{"formula": "Mo/Mg(0001) (single adatom)", "xc": "r2SCAN+rVV10", "shortest interatomic distance to Mg at the equilibrium adsorption site (lowest in energy) [angstrom]": 2.82, "adsorption height at the most stable site, measured from the clean surface's topmost atom [angstrom]": 2.00, "absolute Hirshfeld spin moment of the adatom at its most stable site [Bohr magnetons]": 4.52}